The reaction O-H* + Mo(NtBu)2(NMe2)2 → O-Mo(NtBu)2(NMe2)* + HNMe2 (Mo(NtBu)2(NMe2)2 = bis(tert-butylimido)bis(dimethylamido)molybdenum) on amorphous HfO2 with 6.7×10¹⁴ OH/cm² (2.39 nm² surface unit cell) was studied in r2SCAN+rVV10 (remark: one patch of a glass that a learned potential made), where its newly formed Mo-O bond length in the product equals 1.95 Å.